Simulation summary

| Crystal | Space group | Case | Method | Result |
|---|---|---|---|---|
| CaZnP | C2/m | (110) surface, 3.7 Å film | DFT-r2SCAN | average nearest-neighbour interatomic distance 2.525 angstrom; slab thickness d between the centres of the outermost atoms 2.877 angstrom; shortest interatomic distance 2.363 angstrom |
| NbWB | Cmcm | (100) surface, 4.9 Å film | DFT-r2SCAN | average nearest-neighbour interatomic distance 2.190 angstrom; slab thickness d between the centres of the outermost atoms 3.153 angstrom; shortest interatomic distance 1.790 angstrom |
| KGa | Pnma | (010) surface, 8.9 Å film | DFT-PBEsol | average nearest-neighbour interatomic distance 2.920 angstrom; slab thickness d between the centres of the outermost atoms 6.921 angstrom; shortest interatomic distance 2.370 angstrom |
| BaC2 (barium carbide) | C2/c | (010) surface plane, film 9.4 angstroms in thickness | DFT-HSE06 | average nearest-neighbour interatomic distance 1.779 angstrom; slab thickness d between the centres of the outermost atoms 7.532 angstrom; shortest interatomic distance 1.251 angstrom |
| Mg4Pd2GaAl (11-20) | P-6m2 | film 6.6 angstroms in thickness | DFT-r2SCAN | average nearest-neighbour interatomic distance 2.646 angstrom; slab thickness d between the centres of the outermost atoms 4.749 angstrom; shortest interatomic distance 2.416 angstrom |
| NbWMo4 (100) | Cmm2 | film 4.7 angstroms in thickness | DFT-r2SCAN | average nearest-neighbour interatomic distance 2.509 angstrom; slab thickness d between the centres of the outermost atoms 3.225 angstrom; shortest interatomic distance 2.399 angstrom |
| Sc5Ru4Pt (101) | P4/mmm | film 6.2 angstroms in thickness | DFT-r2SCAN | average nearest-neighbour interatomic distance 2.616 angstrom; slab thickness d between the centres of the outermost atoms 5.676 angstrom; shortest interatomic distance 2.561 angstrom |
| RhGeTe | Pbca | (010) surface, 9.6 Å film | DFT-r2SCAN | average nearest-neighbour interatomic distance 2.483 angstrom; slab thickness d between the centres of the outermost atoms 8.659 angstrom; shortest interatomic distance 2.386 angstrom |
| Ta3W3Mo (11-20) | R3m | film 6.8 angstroms in thickness | DFT-r2SCAN | average nearest-neighbour interatomic distance 2.723 angstrom; slab thickness d between the centres of the outermost atoms 4.620 angstrom; shortest interatomic distance 2.692 angstrom |
| AuIn2SnBi | P3m1 | (11-20) surface, 6.8 Å film | DFT-r2SCAN | average nearest-neighbour interatomic distance 2.845 angstrom; slab thickness d between the centres of the outermost atoms 5.112 angstrom; shortest interatomic distance 2.746 angstrom |
| InTe | R-3m | sheet, 3 layers | HSE06+D3 | average nearest-neighbour interatomic distance 2.813 angstrom; thickness d from the bottommost to the topmost atom 23.52 angstrom; average spacing between adjacent layers 9.013 angstrom |
| La4RhIn | C2/c | (001) surface, 5.6 Å film | DFT-r2SCAN | average nearest-neighbour interatomic distance 2.790 angstrom; slab thickness d between the centres of the outermost atoms 4.171 angstrom; shortest interatomic distance 2.535 angstrom |
| Cu8Al | - | (100) surface slab, thickness ≈ 8 Å, indexed as {110} in the underlying cubic cell, Co substituted for the outermost Cu | DFT-PBEsol | average nearest-neighbour interatomic distance 2.424 angstrom; thickness d from the bottommost to the topmost atom 6.042 angstrom; nearest-neighbour distance from a substitution site to the rest of the slab 2.397 angstrom |
| ScAuSnS2Se (010) | Cmcm | film 7.0 angstroms in thickness | DFT-HSE06 | average nearest-neighbour interatomic distance 2.488 angstrom; slab thickness d between the centres of the outermost atoms 5.435 angstrom; shortest interatomic distance 2.321 angstrom |
| Pd6Al5 (001) | Immm | film 6.4 angstroms in thickness | DFT-r2SCAN | average nearest-neighbour interatomic distance 2.560 angstrom; slab thickness d between the centres of the outermost atoms 4.425 angstrom; shortest interatomic distance 2.497 angstrom |
| Sr2Pd4P3 (100) | I-4m2 | film 6.3 angstroms in thickness | DFT-r2SCAN | average nearest-neighbour interatomic distance 2.527 angstrom; slab thickness d between the centres of the outermost atoms 4.848 angstrom; shortest interatomic distance 2.267 angstrom |
| YZrBi | I4/mmm | (100) surface, 6.4 Å film | DFT-r2SCAN | average nearest-neighbour interatomic distance 3.094 angstrom; slab thickness d between the centres of the outermost atoms 4.539 angstrom; shortest interatomic distance 2.986 angstrom |
| Sr2SnO4 (strontium orthostannate) | Cmce | (110) surface plane, film 10.4 angstroms in thickness | DFT-HSE06 | average nearest-neighbour interatomic distance 2.129 angstrom; slab thickness d between the centres of the outermost atoms 9.644 angstrom; shortest interatomic distance 1.969 angstrom |
| PdAu2Sn4 (010) | C2/m | film 6.3 angstroms in thickness | DFT-r2SCAN | average nearest-neighbour interatomic distance 2.699 angstrom; slab thickness d between the centres of the outermost atoms 5.112 angstrom; shortest interatomic distance 2.648 angstrom |
| USb (uranium antimonide) | Pm-3m | (110) surface plane, film 7.8 angstroms in thickness | DFT-PBEsol | average nearest-neighbour interatomic distance 3.112 angstrom; slab thickness d between the centres of the outermost atoms 5.606 angstrom; shortest interatomic distance 3.033 angstrom |
| γ-nickel (311) | - | film 11.5 angstroms in thickness | DFT-PBEsol | average nearest-neighbour interatomic distance 2.401 angstrom; slab thickness d between the centres of the outermost atoms 10.21 angstrom; shortest interatomic distance 2.367 angstrom |
| VSnPtS6 | Cm | 2D form, 1-layer | rVV10 | average nearest-neighbour interatomic distance 2.422 angstrom; thickness d from the bottommost to the topmost atom 3.012 angstrom; lattice parameter along the a axis 3.571 angstrom; lattice constant b 18.48 angstrom |
| TaW2Mo8 (100) | C2/m | film 11.2 angstroms in thickness | DFT-r2SCAN | average nearest-neighbour interatomic distance 2.583 angstrom; slab thickness d between the centres of the outermost atoms 10.30 angstrom; shortest interatomic distance 2.420 angstrom |
| CdZn2Se3 (10-10) | P31m | film 18.4 angstroms in thickness | DFT-HSE06 | average nearest-neighbour interatomic distance 2.476 angstrom; slab thickness d between the centres of the outermost atoms 16.86 angstrom; shortest interatomic distance 2.390 angstrom |